Task: estimate the MACE-MPA-0 (machine-learned potential) result for TaCrN2 (tantalum chromium nitride) in Imm2, No. 44.
Answer: bulk modulus K 267 GPa

Task: estimate the DFT (PBEsol) result for AgW2O6 (silver tungsten oxide) in Fm-3m, No. 225.
Answer: enthalpy of formation -1.85 eV/atom